TaPF [P3m1], -1% uniaxial strain along [1-100] / PBE+D3(BJ) / mean transverse strain 0.313 %